Computed values

| formula | space group | system | method | remark | net spin moment [Bohr magnetons per atom] |
|---|---|---|---|---|---|
| Mo-Cr-Mn compound Mo4CrMn3 | P4/mmm | - | BEEF-vdW | doubtful | 0.49 |
| chromium indium carbide (Cr2In2C) | P63/mmc | on the lattice of Mo2In2C | DFT (r2SCAN) | - | 0.60 |
| Fe5Pb | Cmmm | - | DFT (r2SCAN) | - | 2.29 |
| Fe-Rh-Zn-Cd compound FeRh4ZnCd2 | P4/mmm | - | DFT (PBEsol) | not the ground state | 0.54 |